First-principles data

BaAuAl6 in P4/mmm, neutral Al vacancy (9-fold site), 32-atom cell, chemical potentials of the pure elements by WC (remark: doubtful: it includes the strain energy of another functional's geometry) => E_form 1.63 eV
Ni3Sn4 in R-3m by BEEF-vdW (remark: doubtful: it includes the strain energy of another functional's geometry) => formation energy -0.16 eV atom⁻¹; vs lab value: Ni3Sn4 (phase not stated): formation enthalpy -168 kJ/mol (298 K, nominal composition Ni0.42Sn0.58, tin solution calorimetry)
ordered Sr0.5Ca0.5IrSi in P4mm, neutral Sr vacancy, supercell of 24 atoms by optB88-vdW => density of states within about 0.4 eV of the Fermi energy 0.488 states/eV per atom
NaCa3Bi2H(100) in Immm, 6.9 Å thick film by hybrid DFT (HSE06) => vacuum work function 3.47 eV